We ran HISS on a freestanding sheet of TeAsCl (P6$_{3}$mc) (2-layer-thick film) and found that its calculated band gap is 0.83 eV.

We ran HSE06 hybrid DFT on TaSnO$_{3}$ (C2) (remark: doubtful: the gap is so narrow that the bands may be crossed or inverted) and found that its calculated band gap is 0.13 eV.

When Ir2Ni (Pnma) is calculated with PBEsol+DMFT, the calculated band gap is 0.00 eV.

We ran HSE06 hybrid DFT on the (100) surface of Zn4O3S (I-42m) (9.6 Å film) and found that its calculated band gap is 1.13 eV.

We ran HSE06 hybrid DFT on AuCuSi (F-43m) and found that its calculated band gap is 0.00 eV.

When a (001) slab of Ag$_{4}$Au$_{3}$ (thickness of about 12 Å, with substitution of the outermost Ag by Pd) is calculated with HSE06 hybrid DFT, the calculated band gap is 0.00 eV.

We ran HISS on a (10$\bar{1}$0) slab of CuHf$_{6}$Te$_{2}$ (slab thickness of about 13 Å, indexed in the ordered cell, Hf atoms nearest the surface replaced with Ti) and found that its calculated band gap is 0.00 eV.

We ran HSEsol+SOC on a (100)-oriented K$_{4}$OBr$_{2}$ surface (I4/mmm) (film thickness 7.7 Å) and found that its calculated band gap is 2.00 eV.

When Cs$_{2}$SiH$_{6}$ (Fm$\bar{3}$m) is calculated with SCAN, the calculated band gap is 2.75 eV.

When a (110)-oriented PdKCsH$_{2}$ surface (I4mm) (film thickness 12.0 Å) is calculated with HSEsol, the calculated band gap is 1.89 eV.

We ran HSE06 hybrid DFT on Hf2ZrCo3 (P4/mmm) and found that its calculated band gap is 0.00 eV.

We ran r2SCAN meta-GGA on a (100)-oriented MgCaBa$_{6}$ surface (I4/mmm) (film thickness 9.5 Å) and found that its calculated band gap is 0.00 eV.

When BeCu$_{2}$GeSe$_{3}$Te (Cm) is calculated with HSE06 hybrid DFT (remark: doubtful), the calculated band gap is 0.43 eV.

When a (001)-oriented AlTa$_{3}$ surface (Cmcm) (film thickness 9.3 Å) is calculated with r2SCAN meta-GGA, the calculated band gap is 0.00 eV. Experiment gives bulk AlTa3 (phase not stated) a band gap of 0 eV (metallic, no gap).

When Cu2ZnBr4 (I-42m) is calculated with HSE06 hybrid DFT, the calculated band gap is 2.86 eV.

When the (010) surface of HfTa2C2 (Immm) (6.5 Å film) is calculated with r2SCAN meta-GGA, the calculated band gap is 0.00 eV.